Relaxed structures from a DFT study of an O vacancy near the interface of nitrided SiO2 on 4H-SiC(11-20)

They can include metastable forms and reference structures, such as a clean host or a free molecule. Learned potentials proposed many of the starting structures, and made any amorphous part.

A periodic cell (C68H4N12O59Si107, charge -2), relaxed in HSE06:
250
Lattice="10.6618 0 0 0 10.0772 0 0.2082 1.0451 27.3764" pbc="T T T"
Si 2.63 0.158 0.625
C 2.717 2.12 0.584
Si 8.01 0.394 0.746
Si 0.944 2.87 0.663
Si 9.948 5.376 0.696
Si 6.198 7.803 0.739
C 6.299 9.677 0.721
Si 6.256 2.84 0.807
Si 4.587 5.272 0.808
Si 0.937 7.83 0.793
N 7.841 2.14 0.926
N 0.871 4.632 0.868
N 6.207 4.591 0.916
N 4.627 7.023 0.928
N 10.013 7.124 0.914
N 1.004 9.592 0.869
C 0.034 2.114 2.145
C 8.93 4.655 2.13
C 3.617 9.644 2.141
Si 0.073 0.224 2.192
Si 5.373 0.248 2.222
Si 3.576 2.731 2.225
Si 8.904 2.764 2.194
C 3.577 4.628 2.237
Si 1.813 5.259 2.224
Si 7.16 5.269 2.219
C 1.876 7.139 2.232
C 7.207 7.156 2.168
Si 3.648 7.737 2.232
Si 8.982 7.784 2.2
C 8.96 9.687 2.164
C 5.339 2.131 2.26
Si 2.716 0.203 3.73
Si 8.066 0.234 3.749
C 2.686 2.102 3.736
Si 0.911 2.737 3.74
Si 9.818 5.269 3.74
C 0.935 9.672 3.75
C 6.284 9.676 3.738
C 8.057 2.137 3.756
Si 6.266 2.752 3.78
C 0.93 4.631 3.756
C 6.281 4.646 3.768
Si 4.491 5.26 3.783
C 4.518 7.16 3.78
C 9.831 7.17 3.757
Si 0.957 7.779 3.772
Si 6.298 7.783 3.756
Si 0.056 0.224 5.299
Si 5.391 0.222 5.29
C 0.043 2.118 5.278
C 5.374 2.118 5.29
Si 3.594 2.735 5.291
Si 8.932 2.747 5.302
C 3.6 4.625 5.296
C 8.935 4.636 5.273
Si 1.823 5.258 5.301
Si 7.161 5.268 5.306
C 1.842 7.156 5.293
C 7.176 7.162 5.287
Si 3.621 7.781 5.313
Si 8.949 7.785 5.301
C 3.611 9.67 5.27
C 8.942 9.674 5.278
C 2.708 2.116 6.819
C 8.04 2.121 6.821
Si 0.933 2.742 6.829
Si 6.263 2.744 6.833
C 0.937 4.631 6.822
C 6.269 4.634 6.824
Si 4.494 5.261 6.842
Si 9.826 5.266 6.828
C 4.506 7.157 6.837
C 9.837 7.159 6.819
Si 0.951 7.781 6.839
Si 6.282 7.781 6.842
C 0.944 9.67 6.827
C 6.275 9.669 6.814
Si 2.719 10.299 6.83
Si 8.05 10.303 6.829
C 5.37 2.114 8.341
C 10.704 2.117 8.349
C 8.933 4.631 8.346
C 8.941 9.67 8.347
Si 3.598 2.741 8.374
Si 8.928 2.743 8.371
C 3.6 4.631 8.358
Si 1.826 5.264 8.371
Si 7.159 5.265 8.371
C 1.846 7.158 8.353
C 7.172 7.157 8.364
Si 3.62 7.781 8.39
Si 8.948 7.78 8.369
C 3.608 9.669 8.355
Si 5.385 10.297 8.364
Si 10.714 10.301 8.382
C 2.699 2.116 9.899
C 8.032 2.117 9.886
Si 0.923 2.742 9.903
Si 6.254 2.741 9.886
C 0.928 4.631 9.884
C 6.263 4.625 9.876
Si 4.496 5.264 9.908
Si 9.814 5.266 9.902
C 4.518 7.158 9.912
C 9.849 7.158 9.872
Si 0.961 7.78 9.904
Si 6.297 7.775 9.941
C 0.944 9.67 9.913
C 6.278 9.662 9.873
Si 2.719 10.294 9.916
Si 8.05 10.299 9.9
C 5.353 2.107 11.375
C 10.695 2.118 11.42
Si 8.909 2.74 11.448
Si 3.587 2.754 11.445
C 3.596 4.646 11.418
C 8.912 4.624 11.416
Si 1.82 5.267 11.429
Si 7.132 5.253 11.442
C 7.207 7.135 11.436
C 1.861 7.168 11.416
Si 8.964 7.78 11.435
C 3.607 9.669 11.439
C 8.937 9.675 11.414
Si 5.391 10.293 11.415
Si 3.67 7.773 11.492
Si 10.706 10.297 11.475
Si 6.229 2.718 12.932
C 0.909 4.627 12.944
C 6.202 4.551 12.937
C 9.876 7.166 12.927
C 6.279 9.707 12.925
C 2.659 2.134 13.012
C 8.008 2.116 12.981
Si 0.886 2.737 12.988
Si 4.474 5.277 12.99
Si 9.806 5.288 12.954
C 4.635 7.151 13.046
Si 0.971 7.782 12.978
Si 2.702 10.323 12.981
Si 8.055 10.3 12.985
C 0.951 9.678 13.059
Si 6.614 7.728 13.167
N 5.206 2.122 14.232
N 2.027 7.106 14.207
N 10.598 2.045 14.297
N 3.449 4.614 14.295
Si 7.183 5.375 14.33
Si 8.79 7.962 14.339
N 9.043 9.734 14.314
Si 5.336 10.438 14.32
Si 3.636 2.872 14.44
Si 1.823 5.381 14.402
Si 3.609 7.803 14.442
C 3.643 9.671 14.448
Si 8.981 2.764 14.478
C 8.947 4.622 14.477
Si 10.612 10.382 14.537
H 3.131 10.023 15.351
O 6.29 10.063 15.572
H 8.41 2.234 15.736
O 6.401 4.917 15.723
O 0.801 5.239 15.669
N 9.244 7.171 15.729
Si 9.809 5.622 15.842
O 4.154 7.348 15.914
O 3.15 2.519 15.984
O 0.475 9.96 16.067
O 4.14 4.695 17.115
Si 5.733 5.053 17.146
Si 6.359 10.011 17.144
Si 3.327 3.334 17.381
O 9.517 4.997 17.36
Si 4.632 7.587 17.422
O 7.743 9.375 17.601
O 6.366 1.414 17.741
O 5.832 6.553 17.735
O 5.128 9.106 17.665
Si 0.526 9.976 17.685
O 1.899 3.582 18.071
O 0.413 1.432 18.162
O 6.398 4.008 18.191
O 1.932 9.403 18.262
O 4.205 2.53 18.5
O 3.439 7.319 18.486
O 10.068 9.173 18.56
Si 5.815 2.588 18.662
Si 9.846 5.016 18.909
Si 0.938 2.683 19.001
Si 8.519 9.294 18.988
O 0.407 6.034 19.289
Si 2.724 8.486 19.327
O 10.315 3.551 19.437
O 7.894 8.04 19.798
O 8.607 5.49 19.874
O 8.262 10.59 19.952
O 3.892 9.317 20.078
O 6.307 2.353 20.177
O 1.796 2.211 20.297
O 1.773 7.876 20.496
Si 0.639 6.759 20.708
Si 8.427 6.854 20.73
Si 7.188 1.227 20.924
O 9.89 7.37 21.231
O 6.116 10.184 21.433
Si 4.54 9.798 21.459
Si 2.341 1.858 21.748
O 3.723 1.05 21.848
O 1.018 5.693 21.885
O 7.458 6.618 22.005
O 8.018 1.982 22.106
O 1.169 0.999 22.486
O 4.312 8.614 22.541
O 2.663 3.172 22.648
O 9.659 4.121 22.67
Si 8.3 3.28 23.032
O 6.983 4.231 22.953
Si 10.832 5.159 23.154
Si 6.841 5.815 23.273
O 5.306 6.33 23.548
Si 4.936 7.903 23.838
O 10.189 6.371 23.984
O 6.389 8.539 24.079
Si 1.015 10.862 24.076
Si 2.312 3.402 24.204
O 1.195 4.547 24.236
O 10.128 10.739 24.449
O 1.891 9.604 24.541
O 8.549 2.778 24.56
O 7.696 6.002 24.65
O 1.641 2.073 24.831
O 7.556 10.516 25.035
O 3.585 3.756 25.116
Si 9.102 6.662 25.119
O 3.992 8.238 25.125
O 8.885 8.261 25.067
Si 8.88 1.339 25.201
Si 7.428 8.929 25.22
Si 2.838 9.18 25.779
Si 4.035 3.988 26.648
O 9.538 6.127 26.584
O 6.905 8.397 26.643
O 3.383 10.49 26.628
O 9.152 1.332 26.786
H 0.42 3.611 26.797
O 1.883 8.371 26.803
O 5.586 3.467 26.85
O 4.111 5.613 26.872
H 5.967 11.066 27.208

A periodic cell (C68H4N12O59Si107, charge -2), relaxed in HSE06:
250
Lattice="10.6618 0 0 0 10.0772 0 0.2082 1.0451 27.3764" pbc="T T T"
Si 2.627 0.155 0.618
C 2.715 2.118 0.581
Si 8.007 0.393 0.742
Si 0.941 2.869 0.659
Si 9.944 5.374 0.706
Si 6.191 7.803 0.733
C 6.296 9.677 0.718
Si 6.255 2.839 0.806
Si 4.584 5.27 0.803
Si 0.935 7.828 0.789
N 7.84 2.139 0.925
N 0.867 4.63 0.867
N 6.205 4.59 0.915
N 4.622 7.02 0.924
N 10.011 7.123 0.914
N 1 9.59 0.865
C 0.031 2.112 2.141
C 8.927 4.653 2.135
C 3.613 9.642 2.135
Si 0.07 0.222 2.187
Si 5.37 0.248 2.217
Si 3.573 2.728 2.22
Si 8.902 2.762 2.192
C 3.574 4.625 2.232
Si 1.811 5.257 2.22
Si 7.158 5.268 2.217
C 1.873 7.137 2.228
C 7.204 7.155 2.161
Si 3.643 7.735 2.226
Si 8.978 7.784 2.196
C 8.957 9.686 2.161
C 5.336 2.13 2.257
Si 2.712 0.201 3.723
Si 8.063 0.232 3.744
C 2.683 2.1 3.732
Si 0.909 2.735 3.734
Si 9.816 5.267 3.74
Si 6.295 7.781 3.746
C 0.932 9.67 3.744
C 6.28 9.674 3.733
C 8.054 2.134 3.753
Si 6.263 2.75 3.776
C 0.928 4.628 3.753
C 6.278 4.644 3.765
Si 4.489 5.258 3.777
C 4.514 7.158 3.773
C 9.827 7.168 3.754
Si 0.953 7.777 3.766
Si 0.053 0.222 5.293
Si 5.387 0.221 5.283
C 0.04 2.115 5.271
C 5.371 2.116 5.287
Si 3.591 2.732 5.285
Si 8.93 2.744 5.297
C 3.597 4.623 5.29
C 8.933 4.634 5.272
Si 1.821 5.255 5.296
Si 7.159 5.266 5.302
C 1.838 7.152 5.287
C 7.172 7.16 5.275
Si 3.616 7.778 5.303
Si 8.946 7.783 5.296
C 3.608 9.668 5.263
C 8.939 9.671 5.273
C 2.707 2.113 6.813
C 8.038 2.118 6.816
Si 0.931 2.738 6.821
Si 6.262 2.742 6.829
C 0.935 4.627 6.817
C 6.268 4.631 6.822
Si 4.491 5.257 6.834
Si 9.824 5.262 6.825
C 4.5 7.154 6.825
C 9.832 7.156 6.814
Si 0.945 7.777 6.831
Si 6.276 7.78 6.823
C 0.941 9.666 6.82
C 6.271 9.668 6.807
Si 2.714 10.297 6.821
Si 8.048 10.302 6.823
C 5.37 2.116 8.341
C 10.704 2.111 8.339
C 8.934 4.628 8.344
C 1.836 7.152 8.346
C 7.168 7.154 8.337
C 3.604 9.667 8.347
C 8.938 9.666 8.341
Si 3.596 2.738 8.367
Si 8.928 2.74 8.366
C 3.6 4.627 8.351
Si 1.824 5.258 8.365
Si 7.161 5.261 8.367
Si 3.61 7.777 8.372
Si 8.944 7.776 8.365
Si 5.381 10.3 8.354
Si 10.712 10.295 8.375
C 2.701 2.111 9.893
C 8.035 2.113 9.88
Si 0.921 2.733 9.893
Si 6.262 2.742 9.886
C 0.932 4.621 9.878
C 6.269 4.63 9.884
Si 4.496 5.258 9.896
Si 9.817 5.258 9.907
C 4.508 7.155 9.892
C 9.832 7.15 9.875
Si 0.943 7.769 9.897
Si 6.288 7.777 9.892
C 0.941 9.66 9.906
C 6.273 9.665 9.864
Si 2.712 10.293 9.906
Si 8.053 10.295 9.897
C 5.367 2.123 11.395
C 10.694 2.102 11.4
Si 3.584 2.741 11.446
C 3.609 4.633 11.41
C 8.928 4.622 11.423
Si 1.82 5.246 11.427
Si 7.159 5.262 11.442
C 1.846 7.149 11.4
C 7.177 7.157 11.399
Si 3.621 7.771 11.448
C 3.605 9.67 11.432
C 8.935 9.661 11.408
Si 5.393 10.299 11.408
Si 8.909 2.734 11.45
Si 8.97 7.767 11.465
Si 10.704 10.28 11.475
C 0.921 4.596 12.947
C 9.878 7.145 12.95
C 6.289 9.665 12.927
C 2.654 2.115 13.01
C 8.007 2.106 12.973
Si 0.87 2.698 12.977
Si 6.262 2.754 12.95
C 6.262 4.637 12.994
Si 4.49 5.264 12.975
Si 9.826 5.28 12.991
C 4.545 7.148 12.994
Si 0.959 7.741 12.974
Si 6.335 7.762 12.982
Si 2.687 10.305 12.983
Si 8.071 10.294 12.98
C 0.945 9.637 13.056
N 10.551 1.957 14.226
N 5.215 2.107 14.209
N 2.001 7.052 14.222
N 3.504 4.591 14.268
N 7.289 7.109 14.259
N 8.982 9.639 14.292
Si 5.338 10.427 14.332
Si 3.647 2.851 14.431
Si 1.871 5.31 14.399
Si 7.286 5.377 14.447
C 3.639 9.654 14.449
Si 8.978 2.738 14.546
C 8.983 4.629 14.502
Si 3.564 7.783 14.453
Si 10.551 10.313 14.521
Si 8.99 7.793 14.696
H 3.128 10.016 15.35
O 6.299 10.097 15.581
H 8.219 2.133 15.654
O 1.033 4.956 15.725
O 6.455 4.899 15.771
O 4.128 7.315 15.91
O 3.175 2.503 15.976
Si 10.148 4.331 16.122
O 0.43 9.945 16.068
O 4.161 4.679 17.107
Si 5.747 5.046 17.178
Si 6.355 10.001 17.152
Si 3.337 3.323 17.373
O 9.602 5.309 17.408
Si 4.617 7.576 17.415
O 5.102 9.103 17.626
O 7.718 9.324 17.621
O 5.827 6.556 17.74
Si 0.515 9.965 17.686
O 6.386 1.391 17.784
O 1.923 3.571 18.081
O 0.421 1.405 18.203
O 6.406 4.003 18.224
O 1.923 9.376 18.252
O 4.216 2.515 18.49
O 3.442 7.318 18.502
O 10.053 9.16 18.557
Si 5.82 2.579 18.681
Si 0.924 2.693 18.988
Si 9.899 5.101 18.954
Si 8.513 9.302 19.005
Si 2.736 8.499 19.335
O 10.314 3.591 19.4
O 0.489 6.051 19.398
O 8.66 5.539 19.934
O 7.907 8.069 19.857
O 8.256 10.614 19.945
O 3.919 9.344 20.055
O 6.295 2.364 20.203
O 1.772 2.244 20.308
O 1.815 7.93 20.551
Si 0.688 6.81 20.794
Si 8.468 6.897 20.789
Si 7.192 1.242 20.935
O 9.928 7.426 21.288
Si 4.542 9.818 21.452
O 6.121 10.2 21.451
Si 2.326 1.871 21.746
O 3.713 1.064 21.837
O 1.062 5.754 21.979
O 8.037 1.998 22.107
O 7.494 6.652 22.057
O 1.164 0.999 22.486
O 4.309 8.627 22.529
O 2.644 3.179 22.658
O 9.687 4.133 22.682
Si 8.32 3.295 23.033
O 7.005 4.249 22.954
Si 0.184 5.171 23.201
Si 6.846 5.827 23.291
O 5.306 6.339 23.538
Si 4.932 7.912 23.824
O 10.177 6.366 24.029
O 6.382 8.551 24.073
Si 1.011 10.857 24.073
Si 2.308 3.393 24.218
O 1.194 4.54 24.288
O 10.123 10.736 24.447
O 1.881 9.594 24.538
O 8.56 2.786 24.562
O 7.672 6.007 24.686
O 1.641 2.059 24.838
O 7.55 10.526 25.032
O 3.594 3.739 25.116
Si 9.08 6.666 25.147
O 3.987 8.238 25.115
O 8.874 8.266 25.078
Si 8.879 1.343 25.198
Si 7.418 8.939 25.216
Si 2.833 9.176 25.772
Si 4.037 3.983 26.646
O 9.513 6.124 26.608
O 6.888 8.403 26.635
O 3.379 10.486 26.622
O 9.151 1.331 26.784
H 0.415 3.609 26.795
O 1.882 8.367 26.801
O 5.587 3.463 26.85
O 4.11 5.608 26.867
H 5.965 11.066 27.204

A periodic cell (C68H4N12O59Si107, charge -1, net moment 1 μB), relaxed in HSE06:
250
Lattice="10.6618 0 0 0 10.0772 0 0.2082 1.0451 27.3764" pbc="T T T"
Si 2.629 0.158 0.619
C 2.717 2.12 0.582
Si 8.008 0.393 0.742
Si 0.944 2.871 0.658
Si 9.947 5.376 0.692
Si 6.195 7.803 0.732
C 6.298 9.678 0.719
Si 6.256 2.841 0.803
Si 4.586 5.272 0.802
Si 0.936 7.831 0.789
N 7.84 2.14 0.927
N 0.87 4.632 0.868
N 6.206 4.591 0.916
N 4.626 7.023 0.928
N 10.012 7.124 0.914
N 1.002 9.593 0.869
C 0.033 2.115 2.144
C 8.929 4.656 2.131
C 3.615 9.645 2.14
Si 0.072 0.226 2.187
Si 5.372 0.25 2.217
Si 3.575 2.731 2.219
Si 8.903 2.765 2.19
C 3.576 4.628 2.236
Si 1.813 5.26 2.219
Si 7.16 5.271 2.214
C 1.875 7.141 2.231
C 7.205 7.158 2.166
Si 3.646 7.739 2.226
Si 8.98 7.785 2.195
C 8.959 9.688 2.164
C 5.338 2.132 2.259
Si 2.715 0.205 3.724
Si 8.065 0.236 3.743
C 2.686 2.104 3.736
Si 0.911 2.739 3.734
Si 9.817 5.271 3.734
Si 6.297 7.785 3.747
C 0.935 9.674 3.749
C 6.283 9.677 3.737
C 8.057 2.138 3.756
Si 6.266 2.754 3.774
C 0.929 4.632 3.756
C 6.28 4.648 3.768
Si 4.49 5.261 3.776
C 4.517 7.162 3.778
C 9.829 7.171 3.756
Si 0.956 7.781 3.766
Si 0.056 0.227 5.292
Si 5.39 0.225 5.282
C 0.043 2.12 5.278
C 5.374 2.12 5.291
Si 3.593 2.737 5.285
Si 8.933 2.749 5.296
C 3.599 4.628 5.296
C 8.935 4.638 5.274
Si 1.823 5.26 5.295
Si 7.161 5.27 5.3
C 1.841 7.158 5.293
C 7.174 7.164 5.284
Si 3.619 7.783 5.305
Si 8.948 7.787 5.294
C 3.611 9.672 5.269
C 8.941 9.676 5.278
C 2.709 2.119 6.82
C 8.041 2.124 6.823
Si 0.934 2.744 6.822
Si 6.264 2.747 6.827
C 0.937 4.633 6.823
C 6.269 4.637 6.825
Si 4.493 5.263 6.835
Si 9.826 5.268 6.82
C 4.504 7.16 6.835
C 9.836 7.161 6.818
Si 0.95 7.783 6.83
Si 6.28 7.785 6.828
C 0.944 9.673 6.827
C 6.274 9.673 6.812
Si 2.718 10.303 6.822
Si 8.05 10.307 6.821
C 5.372 2.12 8.345
C 8.934 4.634 8.348
C 8.941 9.674 8.347
C 10.706 2.12 8.351
Si 3.598 2.745 8.368
Si 8.93 2.746 8.365
C 3.602 4.634 8.36
Si 1.827 5.266 8.364
Si 7.16 5.268 8.363
C 1.843 7.16 8.352
C 7.171 7.161 8.355
Si 3.616 7.785 8.377
Si 8.947 7.784 8.357
C 3.607 9.674 8.356
Si 5.384 10.303 8.353
Si 10.716 10.304 8.374
C 2.703 2.121 9.903
C 8.034 2.122 9.89
Si 0.926 2.743 9.898
Si 6.258 2.747 9.881
C 0.932 4.632 9.887
C 6.266 4.634 9.882
Si 4.494 5.268 9.9
Si 9.819 5.266 9.895
C 4.512 7.163 9.909
C 9.847 7.159 9.871
Si 0.961 7.782 9.895
Si 6.289 7.782 9.911
C 0.945 9.672 9.914
C 6.276 9.669 9.872
Si 2.719 10.3 9.909
Si 8.051 10.304 9.89
C 5.361 2.121 11.388
C 10.697 2.119 11.422
Si 8.913 2.74 11.443
Si 3.585 2.756 11.447
C 8.917 4.628 11.422
C 3.605 4.65 11.425
Si 1.823 5.263 11.427
Si 7.143 5.262 11.429
C 1.854 7.168 11.416
C 7.197 7.151 11.421
Si 8.966 7.784 11.413
C 3.608 9.677 11.444
C 8.937 9.678 11.412
Si 5.39 10.303 11.405
Si 3.656 7.782 11.475
Si 10.71 10.298 11.469
Si 6.236 2.731 12.94
C 9.857 7.166 12.93
C 6.289 9.708 12.926
C 2.659 2.136 13.019
C 8.01 2.12 12.99
Si 0.884 2.727 12.99
C 0.914 4.624 12.953
C 6.227 4.592 12.961
Si 4.473 5.279 12.994
Si 9.817 5.279 12.953
C 4.619 7.16 13.042
Si 0.972 7.782 12.974
Si 2.699 10.326 12.986
Si 8.064 10.309 12.975
Si 6.49 7.778 13.073
C 0.945 9.672 13.062
N 5.213 2.127 14.232
N 2.026 7.103 14.206
N 10.586 2.017 14.295
N 3.461 4.617 14.297
N 9.016 9.676 14.304
Si 5.339 10.444 14.338
Si 3.635 2.871 14.448
Si 7.227 5.307 14.387
Si 1.837 5.375 14.405
Si 8.855 7.904 14.389
Si 8.987 2.745 14.49
C 8.976 4.614 14.499
Si 3.598 7.811 14.458
C 3.644 9.678 14.454
Si 10.598 10.353 14.544
H 3.137 10.033 15.359
O 6.305 10.064 15.571
H 8.405 2.228 15.746
O 0.836 5.211 15.684
O 6.413 4.961 15.755
N 9.32 7.148 15.773
Si 9.859 5.585 15.886
O 4.163 7.343 15.912
O 3.153 2.52 15.985
O 0.449 9.94 16.069
O 4.139 4.689 17.113
Si 5.722 5.062 17.186
Si 6.361 10.014 17.151
Si 3.326 3.327 17.394
O 9.539 4.953 17.378
Si 4.618 7.599 17.431
O 5.112 9.121 17.648
O 7.735 9.359 17.605
O 6.377 1.424 17.726
Si 0.514 9.97 17.695
O 5.818 6.566 17.755
O 0.399 1.433 18.148
O 1.897 3.568 18.076
O 6.399 4.008 18.201
O 1.926 9.409 18.261
O 4.213 2.523 18.499
O 3.417 7.327 18.476
O 10.058 9.162 18.56
Si 5.822 2.581 18.672
Si 9.854 4.997 18.939
Si 0.94 2.664 19.012
Si 8.511 9.28 18.999
O 0.408 6.025 19.296
Si 2.713 8.492 19.335
O 10.324 3.534 19.463
O 7.884 8.021 19.795
O 8.603 5.477 19.875
O 8.255 10.578 19.952
O 3.893 9.309 20.076
O 6.311 2.34 20.179
O 1.809 2.175 20.289
O 1.761 7.88 20.496
Si 0.635 6.755 20.718
Si 8.419 6.841 20.738
Si 7.189 1.214 20.937
O 9.881 7.364 21.228
O 6.115 10.17 21.434
Si 4.539 9.783 21.466
Si 2.341 1.842 21.753
O 3.725 1.036 21.855
O 1.016 5.689 21.888
O 7.449 6.604 22.007
O 8.022 1.972 22.109
O 1.165 0.987 22.485
O 4.31 8.594 22.538
O 2.658 3.163 22.641
O 9.658 4.116 22.666
Si 8.301 3.273 23.036
O 6.982 4.218 22.954
Si 10.83 5.151 23.158
Si 6.836 5.801 23.28
O 5.303 6.317 23.555
Si 4.935 7.891 23.841
O 10.187 6.364 23.985
O 6.388 8.531 24.075
Si 1.014 10.852 24.077
Si 2.312 3.393 24.201
O 1.195 4.538 24.236
O 1.894 9.595 24.539
O 10.129 10.728 24.451
O 8.555 2.771 24.562
O 7.695 5.992 24.652
O 1.643 2.063 24.827
O 7.555 10.511 25.034
O 3.586 3.75 25.112
Si 9.1 6.656 25.118
O 3.994 8.232 25.128
O 8.882 8.254 25.064
Si 8.881 1.331 25.201
Si 7.427 8.924 25.215
Si 2.839 9.175 25.777
Si 4.035 3.986 26.641
O 9.536 6.123 26.585
O 6.903 8.394 26.64
O 3.383 10.486 26.628
O 9.153 1.327 26.786
O 5.585 3.466 26.849
H 0.416 3.61 26.795
O 1.884 8.368 26.804
O 4.109 5.611 26.869
H 5.967 11.067 27.205
